DFT results

Heusler HfNi2Al by r2SCAN -> N(E) within ~0.2 eV of EF 0.679 states/eV per atom, average electron speed at the Fermi level 3.946 10⁵ m/s, polarization-averaged intraband plasma energy 4.730 eV, directionally averaged resistivity–mean free path product 9.667 10⁻¹⁶ Ω m²
Hf3ZrN [Pm-3m] by vdW-DF3-opt1 -> N(E) within ~0.2 eV of EF 0.797 states/eV per atom, shear modulus (VRH average) 82.26 GPa, VRH Young's modulus 209.7 GPa, elastic stiffness constant C11 241.1 GPa, elastic stiffness constant C12 112.1 GPa, elastic stiffness constant C44 96.79 GPa
Al2 Mo1 Pt1 [#123], under biaxial strain of -1% in the (001) plane by HSE06 -> N(E) within ~0.2 eV of EF 0.408 states/eV per atom, average electron speed at the Fermi level 3.366 10⁵ m/s, strain energy 3.612 meV/atom, average in-plane stress (tensile positive) -3.974 GPa
Pd3 Pt1 Sr2 [#166], under biaxial strain of +1.6% in the (10-10) plane by LDA (VWN) -> N(E) within ~0.2 eV of EF 0.567 states/eV per atom
Ag1 Rh2 Y3 [#123], same cell size and shape as Sc3Rh2Ag by TM -> N(E) within ~0.2 eV of EF 0.575 states/eV per atom
Bi3 Sn1 [#166] by PBEsol -> N(E) within ~0.2 eV of EF 0.538 states/eV per atom
Ge2 Ru6 Si1 [#174] by r2SCAN -> N(E) within ~0.2 eV of EF 0.702 states/eV per atom
Au4 Nb1 [#87], -1.6% uniaxial strain parallel to [001] by WC -> N(E) within ~0.2 eV of EF 0.970 states/eV per atom